[GGA-PBEsol] monoclinic YIn₅O₉ (yttrium indium oxide) (Cm, #8) (remark: doubtful: the cell and its end members may not have kept one structure): energy of mixing from Y2O3 and In2O3 in the C2/m structure = -0.069 meV/atom